Al(CH3)2 adsorbed on Al-terminated γ-TiAl(110) precovered with 4.4 N(CH3)2 per nm², surface cell area 1.37 nm² by RPBE//rev-vdW-DF2 (remark: the same calculation in rev-vdW-DF2 missed its lab check on clean surfaces; the layer rearranges into a higher form than its reference, and a lower one may exist) -> energy of formation from Al(s), CH4(g) and H2(g) 2.11 eV
C2H5 adsorbed on Mo(110) with a precoverage of 1.7 C6H6 nm⁻², surface cell area 1.75 nm² by optB88-vdW//rev-vdW-DF2 (remark: the same calculation in rev-vdW-DF2 missed its lab check on clean surfaces) -> formation energy referenced to gas-phase CH4 and H2 0.62 eV